According to LAK on r2SCAN geometries, an In atom (bonded to 6 O at 2.10 to 2.37 Å) in amorphous InGaZnO4 (cooled at 3 K/ps) (defect-free, quenched sample 3) (remark: such values missed their lab check, which had only other elements; a learned potential made the glass) has a C_Q(¹¹⁵In) of 174 MHz. At the DFT-HSE06 level, a native O interstitial complexed with a native O interstitial (O_{i}–O_{i}) in α-aluminum oxide [R-3c] (charge +1, spin 1/2, about C1 symmetry, nucleus: Al with 6 O at 1.77 to 1.98 Å, 1.77 Å from the atom with the most spin) (remark: the isotropic part lacks core polarization) shows a ²⁷Al principal hyperfine constant A_ii (smallest in magnitude) of -17.3 MHz, an aluminum-27 A-tensor principal value ranked second by magnitude of -21.0 MHz and a largest-magnitude principal value of the ²⁷Al hyperfine tensor of -21.6 MHz. According to LAK with a full core hole on r2SCAN geometries, an O atom (neighbours Ga at 1.81 Å (which has 3 O), Ga at 1.90 Å (4 O), Zn at 2.09 Å (4 O); 2.7 Å from the defect) at an O vacancy (charge +2; the missing O was bonded to 2 Ga and 1 Zn; nearest metals Ga at 2.3 Å, Zn at 2.7 Å, Ga at 3.2 Å, Ga at 3.4 Å and Zn at 3.5 Å) in amorphous In-Ga-Zn oxide (In:Ga:Zn = 1:3:2) (remark: such values missed their lab check; a learned potential made the glass) has a shift in the O K-edge absorption threshold with respect to the same atom without the defect of -1.45 eV and a centre-of-gravity shift of the O K-edge absorption spectrum with respect to the same atom in the defect-free cell of -0.21 eV. According to B2GP-PLYP-D3(BJ)//ωB97X-D3(BJ), the Au⁺ + OH⁻ ion-pair channel in electron collisions with gas-phase Au(OH) (remark: not checked against measurements) has a minimum energy thermochemically required for the reaction at 0 K of 9.80 eV. According to r2SCAN+rVV10, a full inhibitor layer of (diethylamino)trimethylsilane (bound by SiMe3(NEt2) + H* → SiC3H9* + C4H11N) on amorphous SiO2 with 4.1 OH per nm² (1.45 nm² cell, 2.8 molecules per nm²) (remark: one patch of a glass that a learned potential made; the slab has a lower form) has a highest occupied level of the slab relative to vacuum of -6.93 eV and a slab CBM vs. vacuum of -1.23 eV. At the scalar-relativistic r2SCAN level, the Ta + Ir system (two neutral atoms in free space) (lowest-energy electronic state found) shows a HOMO eigenvalue at an interatomic distance of 0.45 Å of -3.25 eV, a HOMO eigenvalue at an interatomic distance of 0.5 Å of -4.15 eV, a HOMO eigenvalue at an interatomic distance of 0.6 Å of -3.43 eV, a HOMO eigenvalue at an interatomic distance of 0.7 Å of -3.69 eV, a HOMO eigenvalue at an interatomic distance of 0.8 Å of -4.43 eV and a HOMO eigenvalue at an interatomic distance of 0.9 Å of -4.62 eV. According to ωB97M-V without VV10//ωB97X-D3(BJ), gaseous Al(GeH3)Cl2 (name: dichloro(germyl)aluminium) (remark: not checked against measurements) has a static isotropic electronic polarizability α_iso of 13.2 Å3. At the RPBE on rescaled rev-vdW-DF2 geometries level, substitutional Mg on the Si site 0.6 Å below the Ni-terminated δ-Ni2Si(100) surface (axis convention b < a < c) (remark: the same calculation in rev-vdW-DF2 missed its lab check on pure metals; the clean slab may be magnetic) shows a substitution energy of Mg for Si relative to bulk Mg and bulk Si of 1.36 eV. At the r2SCAN-D4/SMD//B3LYP-D4 level, the Si–Ge bond-breaking reaction of water with SiH2(GeH3)-GeH3 (a cluster mimicking SiGe) promoted by F⁻(aq) (3 more waters included explicitly, 1 mol dm⁻³ etchant, proceeds directly with no adduct) (remark: this method missed its lab check; ωB97M-V's barriers for Ge and SiGe are far above those from measured etch rates) shows a ΔG‡(25 °C, largest rise from reactants or any earlier minimum) of 92.2 kJ mol⁻¹ and a log10 k (Eyring, per bond, k in s⁻¹, 25 °C, 1 M etchant) of -3.4. At the PBE0-D3(BJ) level, the gas-phase reaction SiCl3(NEt2) → SiCl3 + NEt2 shows a Si-N bond distance to the departing ligand in the reactant complex of 1.681 Å, a total Mayer-Wiberg bond order to the leaving ligand of 0.90, a relaxed force constant of the bond that breaks of 488 N/m, a Σq_Bader over the atoms of the leaving ligand, reactant state of -0.73 e and an electronic dissociation energy to unrelaxed fragments of 417 kJ mol⁻¹. At the DFT-PBEsol level, cation-codoped polar orthorhombic ZrO2 containing Gd (12.5% of cation sites) and Ta (12.5% of cation sites) (no applied stress, random alloy modelled by one Zr24Gd4Ta4O64 SQS, single-domain, axis convention: 1 the longest axis, 3 parallel to P on the fluorite-referenced branch) (remark: not checked against measurements) shows a 33 component of the piezoelectric stress tensor e of -1.88 C m⁻², a 31 component of the piezoelectric stress tensor e of -1.93 C m⁻², a 32 component of the piezoelectric stress tensor e of -1.84 C m⁻², a 15 component of the piezoelectric stress tensor e of -0.29 C m⁻² and a 24 component of the piezoelectric stress tensor e of 0.83 C m⁻². At the CCSD(T)//ωB97X-D3(BJ) level, the gas-phase dissociative electron attachment e⁻ + SnBr3 → SnBr2⁻ + Br (remark: not checked against measurements) shows a minimum energy thermochemically required for the reaction at 0 K of -0.36 eV. At the PBEsol + Boltzmann transport with a constant mean free path level, ε-Au3In (r²SCAN geometry, a < c < b setting) (remark: the same calculation in r2SCAN missed its lab check; the mean Hall coefficient's sign depends on the scattering that is assumed) shows an ordinary R_H (B ∥ a, B → 0, 295 K) of -0.270 ×10⁻¹⁰ m³/C, an ordinary Hall coefficient R_0 at 295 K in a weak field parallel to b (negative for electron-like carriers) of 1.01 ×10⁻¹⁰ m³/C, an initial slope dρ_H/dB of the ordinary Hall resistivity at 295 K for B ∥ c (negative if electron-like) of 0.558 ×10⁻¹⁰ m³/C and an orientationally averaged weak-field ordinary Hall coefficient at 295 K of 0.432 ×10⁻¹⁰ m³/C. According to DFT-r2SCAN, monoclinic gallium(III) oxide [C2/m] (β-Ga2O3 prototype, lattice parameters b < c < a, monoclinic angle β = 104°, equal biaxial tensile strains in (001), σ_⊥ = 0) (remark: past the first instability in r2SCAN; on a coarse k-mesh that may miss the band edges) has an energy gap E_g at the strain of maximum r2SCAN stress of 1.16 eV. At the r2SCAN+rVV10//rev-vdW-DF2 level, Si2H6 adsorbed on Mo(110) precovered with 6.2 Br per nm² (1.12 nm² cell) (remark: the same calculation in rev-vdW-DF2 missed its lab check on clean surfaces; an adsorbed state may be short-lived; only a state on top of the layer, and a chemisorbed one may have been missed; it may split as it lands) shows a surface binding energy of the adsorbate, E_b (negative if bound) of -0.37 eV. According to DFT-HSE06, tetragonal ZrTi2Ga4 [I4/mmm] (r2SCAN-relaxed structure) has a Fermi velocity averaged over the Fermi surface of 5.34 ×10⁵ m/s. At the DFT-r2SCAN level, the asymmetric 83° grain boundary (0 1 -3)/(-5 6 7) in D022 Al3Ti shows a maximum interstitial hole radius, hole centre to nearest atom centre of 2.26 Å. According to DFT-PBEsol, the band of the antisymmetric Si-N stretch of NH bonded to two Si (mixed with the bend of NH bonded to two Si; one mode per cell) on amorphous Si3N4 with 4.3 F and 4.3 NH per nm² (1.2 nm² surface cell) (remark: not checked against measurements; one small patch, and a learned potential made the glass) has an out-of-plane IR intensity per cell of 0.2 km/mol. At the transition-state theory with Eckart tunneling on ωB97M-V//ωB97X-D3(BJ) level, gas-phase silyl group transfer between CuI and Si2H6 producing Cu(SiH3) and SiH3I (remark: not checked against measurements; overstated, as the saddle lies below the reactants) shows a log₁₀ reaction probability per collision (100 °C, high-pressure limit) of -4.5, a log₁₀ reaction probability per collision (200 °C, high-pressure limit) of -4.3, a log₁₀ reaction probability per collision (300 °C, high-pressure limit) of -4.2 and a log₁₀ reaction probability per collision (400 °C, high-pressure limit) of -4.2. At the binary-encounter-Bethe (BEB) theory on Hartree-Fock orbitals with an ωB97M-V threshold level, gaseous Co(acac) (name: (acetylacetonato)cobalt) (remark: not checked against measurements; Hartree-Fock's electronic state may differ from DFT's) shows a σ_max (total electron-impact ionization) of 15.8 Å² and an electron energy at the ionization cross section maximum of 86 eV. At the optB88-vdW//rev-vdW-DF2 level, Ru(EtCp)(dmpd) adsorbed on Ru(0001) precovered with 3.8 NH per nm² (1.59 nm² cell, dmpd: 2,4-dimethylpentadienyl) (remark: the same calculation in rev-vdW-DF2 missed its lab check on clean surfaces) shows a surface binding energy of the adsorbate, E_b (negative if bound) of -0.95 eV and a weakening of adsorption relative to the clean surface (positive if weaker) of 0.54 eV. At the scalar-relativistic r2SCAN level, the Nb + Ta system (two neutral atoms in free space) (lowest electronic state found, interaction energy divided by the bare nuclear Coulomb repulsion) (remark: not checked against measurements) shows an interatomic screening function at 0.35 Å separation of 0.0816, an interatomic screening function at 0.4 Å separation of 0.0639, an interatomic screening function at 0.45 Å separation of 0.0504, an interatomic screening function at 0.5 Å separation of 0.0395, an interatomic screening function at 0.6 Å separation of 0.0248 and an interatomic screening function at 0.7 Å separation of 0.0164. At the DFT-r2SCAN level, a native N interstitial (N_{i}) in aluminum nitride (defect charge of -3) (remark: such values missed their lab check) shows an initial-state ΔBE(N 1s) vs. defect-free crystal (single atom at r = 0.0 Å from defect center) of -3.62 eV, an initial-state ΔBE(N 1s) vs. defect-free crystal (single atom at r = 2.4 Å from defect center) of -3.67 eV, an average initial-state N 1s core-level shift (CLS, binding-energy scale) from pristine bulk for 2 atoms in the shell 2.5 Å from the defect center, lower in value of the shell's 2 environments of -2.16 eV, an average initial-state N 1s core-level shift (CLS, binding-energy scale) from pristine bulk for 2 atoms in the shell 2.5 Å from the defect center, higher in value of the shell's 2 environments of -1.98 eV, an initial-state ΔBE(N 1s) vs. defect-free crystal (single atom at r = 2.8 Å from defect center) of -1.62 eV and a N 1s binding-energy shift from the defect-free crystal in the initial-state approximation (average of 2 atoms 3.4 Å from the defect center) of -1.14 eV. According to PBE0-D3(BJ)//ωB97X-D3(BJ), the electron-impact fragmentation of GeCl(NH2)3 gas into the cation Ge(NH2)3⁺ and the atomic anion Cl⁻ (remark: not checked against measurements) has a minimum energy thermochemically required for the reaction at 0 K of 6.76 eV. According to LAK + Landauer transport, the (311) twin boundary of NiSi with the MnP structure (remark: the same calculation in r2SCAN missed its lab check on pure metals' clean boundaries) has a specific resistance (resistance × area) of 1.97 fΩ m², an electron reflection coefficient R (mean) of 55.2 % and a G/A (Landauer) of 0.2799 ×10¹⁵ S/m². According to r2SCAN+rVV10, the polar Pca2₁ phase of HfO2 with 6.25 cat.% Ce (-3% biaxially strained (001) film, disorder represented by a single Hf30Ce2O64 SQS, concerted polarization flip, polar and spacer layers exchanging roles) (remark: not checked against measurements) has a transition-state energy for polarization switching, relative to the initial polar state of 75.5 meV per formula unit, an E_reversed − E_initial (dopants fixed in place) of 0.0 meV per formula unit and a half of the polarisation reversal 2P_s along the c-axis of 60.4 μC/cm2. At the DFT-r2SCAN level, the midpoint of the slip by 1/3[1-100] on (0001) in a random hcp Ru0.667Mo0.333 alloy (without segregation) (remark: not checked against measurements) shows an E_GSF of 584 mJ/m². According to DFT-PBEsol, wurtzite AlN co-doped with Zn (16.7% of cation sites) and Ti (16.7% of cation sites) ((0001) growth plane, -3% biaxial strain, disorder represented by a single quasi-random Al32Zn8Ti8N48 supercell) (remark: not checked against measurements) has a unit-cell parameter a of 3.073 Å and a unit-cell dimension along the c axis of 5.153 Å. At the r2SCAN+rVV10 level, Al-doped m-HfO2 (P21/c), 6.25 cat% Al, with 1.56% compensating O vacancies (on a (111) polar-phase template at -2% epitaxial strain, in its own energetically favored orientation, one Hf30Al2O63 quasirandom configuration) (remark: the monoclinic phase is strongly distorted) shows an ECN of Al of 5.0, a mean Al bond length of 1.897 Å, an ECN of Hf of 6.3, a mean Hf bond length of 2.103 Å, an ECN of O of 3.2 and a mean O bond length of 2.091 Å. At the HSE06 on r2SCAN geometries level, a Zn atom (bonded to 4 O; 2.68 Å from the defect) at interstitial H (charge +1; as a hydroxyl; nearest metals Ga at 2.3 Å, Ga at 2.3 Å, Zn at 2.7 Å, In at 2.8 Å and Zn at 3.0 Å) in amorphous indium gallium zinc oxide with an atomic ratio of In:Ga:Zn = 2:1:2 (remark: such values missed their lab check; a learned potential made the glass) shows a ⁶⁷Zn C_Q of 21.5 MHz. At the RPBE//rev-vdW-DF2 level, amidinate ligand loss Al(Me-amd)I2* → AlI2* + Me-amd* on mixed Al/Ni-terminated NiAl(110) (Me-amd: N,N'-dimethylacetamidinate) (remark: the reactant is unbound in this method, so this means little) shows a forward barrier E_a,fwd, referenced to the adsorbed reactant of 0.44 eV. According to rev-vdW-DF2, NHNH* dissociation to NHN* + H* at the (111) surface of rhodium has a r(N···H) of the scissile bond in the transition structure of 1.46 Å, a ν‡ (magnitude of the imaginary frequency, fixed slab) of 1095 cm⁻¹, a net atomic Bader charges summed over the adsorbate in the transition state of -0.39 e and a ZPVE correction to the forward barrier height of -0.20 eV.